formula  space group  method  atomic volume [Å³ per atom]
monoclinic ZrTi2CoSi4  Pm  PET-OMat-S (machine-learned potential)  15.3